First-principles data

| Formula | Space group | Functional | Result |
|---|---|---|---|
| Li₂NiMnTi₂O₈ | C2/m | r2SCAN+U | electron density of states mass 2.0 m_e; effective density of conduction states at 300 K 6.9e+19 per cm³; distance to the next conduction band of its spin 0.13 eV; hole mass 2.9 m_e; hole density of states mass 5.9 m_e; effective density of valence states at 300 K 3.6e+20 per cm³ |
| Ac2CoMnO6 | Fm-3m | r2SCAN+U | electron density of states mass 1.1 m_e; effective density of conduction states at 300 K 2.9e+19 per cm³; distance to the next conduction band of its spin 1.75 eV; distance to the conduction bottom of the other spin 0.82 eV; hole mass 0.61 m_e; hole density of states mass 2.9 m_e |
| C₂H₈N₁₀O₂ | P2₁/c | r2SCAN+rVV10 | electron density of states mass 8.3 m_e; effective density of conduction states at 300 K 6e+20 per cm³; distance to the next conduction band 0.00 eV; hole mass 6.5 m_e; hole density of states mass 8.1 m_e; effective density of valence states at 300 K 5.8e+20 per cm³ |
| SrMg₂Ga₂N₄ | Cm | r2SCAN | electron density of states mass 0.23 m_e; effective density of conduction states at 300 K 2.7e+18 per cm³; distance to the next conduction band 1.82 eV; hole mass 2.4 m_e; hole density of states mass 4.0 m_e; effective density of valence states at 300 K 2e+20 per cm³ |